DFT results

| Compound | Symmetry | System | Method | Result | lab value |
|---|---|---|---|---|---|
| Al3B5Sb8 | Imm2 | - | rev-vdW-DF2 | crystal density 4.683 g/cc; mean nearest-neighbour (NN) spacing 2.310 Å; a 3.994 Å; lattice parameter b 28.96 Å; length of lattice vector c 6.798 Å; average distance from the Sb site to its first coordination shell 2.305 Å | - |
| CSi7 | I-42m | - | DFT-PBE | crystal density 2.492 g/cc; mean nearest-neighbour (NN) spacing 2.105 Å; a 5.199 Å; length of lattice vector c 10.29 Å; avg. NN distance at the C site (4 neighbors) 1.954 Å | - |
| Pd2Ni7Sn3 | P3m1 | - | DFT-PBEsol | crystal density 10.19 g/cc; mean nearest-neighbour (NN) spacing 2.510 Å; a 4.215 Å; length of lattice vector c 10.38 Å; average distance from the Ni site to its first coordination shell 2.661 Å | - |
| LaTaO4 | P2/c | - | DFT-PBE | crystal density 7.554 g/cc; mean nearest-neighbour (NN) spacing 2.018 Å; a 5.343 Å; lattice parameter b 5.771 Å; length of lattice vector c 5.511 Å; β (conventional cell) 96.77 deg | - |
| Lu2Si2O7 | Fd-3m | -1% uniaxial strain along [110] | DFT-r2SCAN | crystal density 7.996 g/cc; mean nearest-neighbour (NN) spacing 1.875 Å; smallest first-neighbour distance of silicon 1.797 Å; longest Si bond length in the first coordination shell 1.820 Å; average lateral strain 0.262 % | unstrained Lu2Si2O7 (thortveitite type, monoclinic, C2/m): density = 6.23 g/cm³ |
| YAlGa | Cmcm | - | DFT-PBEsol | crystal density 5.073 g/cc; mean nearest-neighbour (NN) spacing 2.777 Å; a 4.027 Å; lattice parameter b 10.47 Å; length of lattice vector c 5.764 Å; avg. NN distance at the Ga site (9 neighbors) 2.871 Å | - |
| CaCuGeSe3 | P-6 | - | DFT-PBE | crystal density 4.765 g/cc; mean nearest-neighbour (NN) spacing 2.558 Å; a 6.664 Å; length of lattice vector c 3.743 Å; avg. NN distance at the Cu site (6 neighbors) 2.692 Å | - |
| VMnAlC | P3m1 | P3m1 ordering, 33% unlike pairs | DFT-PBE | crystal density 5.191 g/cc; mean nearest-neighbour (NN) spacing 2.150 Å; a 2.899 Å; length of lattice vector c 25.46 Å | - |